Computed values

1. In3NPAs [#156], neutral vacant indium site (next to 1 As and 3 P), supercell size: 36 atoms: DFT (PBEsol) computed gap between filled and empty levels 0.000 eV